With r2SCAN meta-GGA, we obtain for BaPtGa2 in R-3m a volume of 24 Å³ per atom.

Calculations on triclinic ordered W2.5Mo2.5Ge3 in P1 with DFT-LDA yield a density of states within about 0.4 eV of the Fermi level of 0.647 states/eV per atom.

With HSE12, we obtain for rhombohedral barium stannate in R-3 a calculated band gap of 4.9 eV. Experimentally, BaSnO3 (cubic perovskite, Pm-3m) has a band gap of 2.99 eV (single crystal, 297 K, indirect, optical transmission).

Calculations on monoclinic calcium nitride(001) surface in C2/m (film 15.1 angstroms in thickness) with DFT (PBEsol) yield a work function of 2.5 eV.

With r2SCAN meta-GGA, we obtain for tetragonal HfVTa2Ge2 in I4mm an elastic constant C33 of 324.8 GPa, an elastic constant C44 of 35.50 GPa and a Poisson's ratio (Hill average) of 0.365.

With PBEsol+DMFT, we obtain for Ti5TaCo4 in P4/mmm a largest lasting moment of a d shell in the paramagnet of 0.500 μB, a largest instantaneous moment of a d shell of 1.627 μB and a mass enhancement of the quasiparticles of 1.576.

Calculations on a (11-20) slab of rhombohedral barium hexafluoronickelate(IV) in R-3m (film 3.7 angstroms in thickness) with r2SCAN+rVV10 yield a surface energy of 0.4 J/m².

Calculations on a palladium-on-cobalt substitution (site 3 of 3) in rhombohedral Ti2Co3Sn2 in R3m (site fraction 1/12) with r2SCAN meta-GGA (remark: doubtful: the cells may be in different spin or electronic states, so their differences needn't come from the stated change) yield a substitution energy of -0.3 eV.

With DFT-LDA, we obtain for monoclinic InAl3AsSb3(010) surface in Cm (film 4.3 angstroms in thickness) (remark: doubtful: it includes the strain energy of another functional's geometry) a surface energy of 0.6 J/m².

Calculations on monoclinic ordered In0.5Ga0.5S in C2/m with rev-vdW-DF2 yield a volume of 24 Å³ per atom.

With DFT (PBEsol), we obtain for a bromine-on-selenium substitution in tetragonal Nb5Se4 in I4/m (site fraction 1/12) a substitution energy of 1.5 eV.

Calculations on a tin-on-titanium substitution in tetragonal Rb2TiF5 in P4/mmm (site fraction 1/4) with DFT (PBEsol) yield a density of states within about 0.4 eV of the Fermi level of 0.246 states/eV per atom, a spin polarisation near the Fermi level of 93.61 %, a net spin moment of the cell of 2 μB and a largest spin moment on one atom of 0.569 μB.